ordered Cs0.75Rb0.25AsH (P1) was studied in HSE06, where its average distance from Rb to its 3 nearest neighbors equals 3.025 Å. ordered Ba0.5Ca0.5AgAs (P-3m1) was studied in PET-MAD-S 1.6 (machine-learned potential), where its frequency of the lowest Γ-point optical mode (negative values denote imaginary frequencies) equals 58.38 1/cm.